InAs (indium arsenide) [P6_3mc], shear displacement of 1/3[-1-123] across the (11-22) slip plane, between atomic planes 1.38 Å apart | PBEsol on r2SCAN geometries (remark: not checked against measurements) | unstable stacking fault energy (relaxed only along the normal) 1334 mJ/m²
Au (gold) [Fm-3m], shear displacement of 1/6[11-2] across the (111) slip plane, beside an intrinsic fault, as in twinning | r2SCAN meta-GGA (remark: not checked against measurements) | unstable stacking fault energy (relaxed only along the normal, relative to the perfect crystal) 90.4 mJ/m² | fraction of the slip at the energy's maximum (relaxed only along the normal) 0.5 | greatest restoring stress (relaxed only along the normal) 1.11 GPa | fault energy after the whole slip (relaxed only along the normal, relative to the perfect crystal) 31.4 mJ/m²
AlN (aluminum nitride) [P6_3mc], shear displacement of 1/3[2-1-10] across the (0001) slip plane, in the shuffle set | HSE06 on r2SCAN geometries (remark: not checked against measurements) | unstable stacking fault energy (also relaxed sideways) 2754 mJ/m²
SiC (silicon carbide) [F-43m], shear displacement of 1/2[1-10] across the (111) slip plane, in the shuffle set, under 3% compressive strain along the plane's normal, counting the work against that constant stress | HSE06 on r2SCAN geometries (remark: not checked against measurements) | unstable stacking fault energy (relaxed only along the normal) 4357 mJ/m²
CaF2 (calcium fluoride) [Fm-3m], shear displacement of 1/2[110] across the (001) slip plane, between atomic planes 1.36 Å apart | r2SCAN meta-GGA (remark: not checked against measurements) | unstable stacking fault energy (relaxed only along the normal) 1177 mJ/m² | fraction of the slip at the energy's maximum (relaxed only along the normal) 0.5 | greatest restoring stress (relaxed only along the normal) 8.61 GPa
Ge (germanium) [Fd-3m], shear displacement of 1/2[1-10] across the (111) slip plane, in the shuffle set, under 2% compressive biaxial strain in the plane | HSE06 on r2SCAN geometries (remark: not checked against measurements; the cell has little or no gap) | unstable stacking fault energy (relaxed only along the normal) 1531 mJ/m²
IrAl [Pm-3m], glide by [001] on the (110) slip plane, under 2% tensile biaxial strain in the plane | LDA on r2SCAN geometries (remark: not checked against measurements) | unstable stacking fault energy (relaxed only along the normal) 1929 mJ/m²
TiAl [P4/mmm], slip by 1/2[1-10] on (111) | RPBE on r2SCAN geometries (remark: not checked against measurements) | unstable stacking fault energy (also relaxed sideways) 493 mJ/m²
ZnS (zinc sulfide) [F-43m], shear displacement of 1/2[1-10] across the (111) slip plane, in the shuffle set, with 10×10²⁰ free electrons per cm³ | HSE06 on r2SCAN geometries (remark: not checked against measurements) | unstable stacking fault energy (relaxed only along the normal) 805 mJ/m²
GaP (gallium phosphide) [P6_3mc], shear displacement of 1/3[2-1-10] across the (0001) slip plane, in the shuffle set | LDA on r2SCAN geometries (remark: not checked against measurements) | unstable stacking fault energy (also relaxed sideways) 1364 mJ/m²
AlAs (aluminum arsenide) [F-43m], shear displacement of 1/2[1-10] across the (111) slip plane, in the shuffle set, under 2% compressive biaxial strain in the plane | HSE06 on r2SCAN geometries (remark: not checked against measurements) | unstable stacking fault energy (also relaxed sideways) 1049 mJ/m²
BN [F-43m], slip by 1/2[1-10] on (111), in the shuffle set, with 10×10²⁰ free holes per cm³ | LDA on r2SCAN geometries (remark: not checked against measurements) | unstable stacking fault energy (also relaxed sideways) 6627 mJ/m²
InN [P63mc], slip by 1/3[1-100] on (0001), in the glide set, with 10×10²⁰ free electrons per cm³ | HSE06 on r2SCAN geometries (remark: not checked against measurements; the cell has little or no gap) | unstable stacking fault energy (relaxed only along the normal) 1443 mJ/m² | fault energy after the whole slip (relaxed only along the normal) 85.4 mJ/m²
AlSb (aluminum antimonide) [F-43m], shear displacement of 1/2[1-10] across the (111) slip plane, in the shuffle set | HSE06 on r2SCAN geometries (remark: not checked against measurements) | unstable stacking fault energy (also relaxed sideways) 941 mJ/m²
TiN (titanium nitride) [Fm-3m], shear displacement of 1/2[1-10] across the (110) slip plane, under 2% compressive biaxial strain in the plane | PBEsol on r2SCAN geometries (remark: not checked against measurements) | unstable stacking fault energy (relaxed only along the normal) 1644 mJ/m²
CdTe (cadmium telluride) [F-43m], shear displacement of 1/6[11-2] across the (111) slip plane, in the glide set, with 2×10²⁰ free electrons per cm³ | PBEsol on r2SCAN geometries (remark: not checked against measurements) | unstable stacking fault energy (relaxed only along the normal) 541 mJ/m² | fault energy after the whole slip (relaxed only along the normal) 13.6 mJ/m²
Cd [P63/mmc], slip by 1/3[-12-10] on (10-10) | PBEsol on r2SCAN geometries (remark: not checked against measurements) | unstable stacking fault energy (relaxed only along the normal) 387 mJ/m²
Al (aluminum) [Fm-3m], shear displacement of 1/2[110] across the (001) slip plane | r2SCAN meta-GGA (remark: not checked against measurements) | unstable stacking fault energy (relaxed only along the normal) 480 mJ/m² | fraction of the slip at the energy's maximum (relaxed only along the normal) 0.5 | greatest restoring stress (relaxed only along the normal) 6.14 GPa
Ru (ruthenium) [Fm-3m], shear displacement of 1/6[11-2] across the (111) slip plane, under 2% tensile biaxial strain in the plane | RPBE on r2SCAN geometries (remark: not checked against measurements) | unstable stacking fault energy (relaxed only along the normal) 451 mJ/m² | fault energy after the whole slip (relaxed only along the normal) -654 mJ/m²
NiSi (nickel monosilicide) [Pnma], glide by [001] on the (010) slip plane, between atomic planes 1.67 Å apart, axes b < a < c | PBEsol on r2SCAN geometries (remark: not checked against measurements) | unstable stacking fault energy (relaxed only along the normal) 1941 mJ/m²
ZnTe (zinc telluride) [F-43m], shear displacement of 1/6[11-2] across the (111) slip plane, in the glide set | r2SCAN meta-GGA (remark: not checked against measurements) | unstable stacking fault energy (relaxed only along the normal) 616 mJ/m² | fraction of the slip at the energy's maximum (relaxed only along the normal) 0.5 | greatest restoring stress (relaxed only along the normal) 8.38 GPa | fault energy after the whole slip (relaxed only along the normal) 24.6 mJ/m²
InSb (indium antimonide) [F-43m], shear displacement of 1/2[1-10] across the (111) slip plane, in the shuffle set, under 2% tensile biaxial strain in the plane | HSE06 on r2SCAN geometries (remark: not checked against measurements; the cell has little or no gap) | unstable stacking fault energy (also relaxed sideways) 745 mJ/m²
GaAs (gallium arsenide) [F-43m], shear displacement of 1/2[1-10] across the (111) slip plane, in the shuffle set, with 10×10²⁰ free electrons per cm³ | r2SCAN meta-GGA (remark: not checked against measurements) | unstable stacking fault energy (relaxed only along the normal) 1009 mJ/m² | fraction of the slip at the energy's maximum (relaxed only along the normal) 0.5 | greatest restoring stress (relaxed only along the normal) 7.96 GPa
GaN [P63mc], slip by 1/3[-12-10] on (10-10), between atomic planes 1.84 Å apart, with 10×10²⁰ free holes per cm³ | PBEsol on r2SCAN geometries (remark: not checked against measurements) | unstable stacking fault energy (relaxed only along the normal) 2327 mJ/m²
NiAl [Pm-3m], slip by [001] on (110), under 3% compressive strain along the plane's normal, counting the work against that constant stress | PBEsol on r2SCAN geometries (remark: not checked against measurements) | unstable stacking fault energy (also relaxed sideways) 910 mJ/m²
CdS (cadmium sulfide) [P6_3mc], shear displacement of 1/3[1-100] across the (0001) slip plane, in the glide set, under 3% tensile strain along the plane's normal, counting the work against that constant stress | PBEsol on r2SCAN geometries (remark: not checked against measurements) | unstable stacking fault energy (relaxed only along the normal) 553 mJ/m² | fault energy after the whole slip (relaxed only along the normal) 9.6 mJ/m²
TiSi2 (titanium disilicide) [P6_222], shear displacement of 1/3[11-20] across the (0001) slip plane, between atomic planes 2.19 Å apart | RPBE on r2SCAN geometries (remark: not checked against measurements) | unstable stacking fault energy (relaxed only along the normal) 1356 mJ/m²
NbSi2 (niobium disilicide) [P6_222], glide by [0001] on the (01-10) slip plane, between atomic planes 0.66 Å apart | PBEsol on r2SCAN geometries (remark: not checked against measurements) | unstable stacking fault energy (relaxed only along the normal) 3243 mJ/m²
TaC (tantalum carbide) [Fm-3m], shear displacement of 1/6[-1-12] across the (111) slip plane | RPBE on r2SCAN geometries (remark: not checked against measurements) | unstable stacking fault energy (relaxed only along the normal) 1545 mJ/m² | fault energy after the whole slip (relaxed only along the normal) 577 mJ/m²
VSi2 (vanadium disilicide) [P6_222], shear displacement of 1/3[11-20] across the (0001) slip plane, between atomic planes 2.11 Å apart | LDA on r2SCAN geometries (remark: not checked against measurements) | unstable stacking fault energy (relaxed only along the normal) 2251 mJ/m²
WSi2 (tungsten disilicide) [I4/mmm], shear displacement of 1/2[1-11] across the (110) slip plane, between atomic planes 2.20 Å apart, under 3% compressive strain along the plane's normal, counting the work against that constant stress | r2SCAN meta-GGA (remark: not checked against measurements) | unstable stacking fault energy (also relaxed sideways) 2395 mJ/m² | fraction of the slip at the energy's maximum (also relaxed sideways) 0.73
BeO (beryllium oxide) [P6_3mc], shear displacement of 1/3[-12-10] across the (10-10) slip plane, between atomic planes 1.51 Å apart, under 3% compressive strain along the plane's normal, counting the work against that constant stress | PBEsol on r2SCAN geometries (remark: not checked against measurements) | unstable stacking fault energy (also relaxed sideways) 2912 mJ/m²